Task: estimate the optB88-vdW result for V3WAl2C2 in P3m1 (remark: doubtful: it includes the strain energy of another functional's geometry).
Answer: formation energy -0.45 eV/atom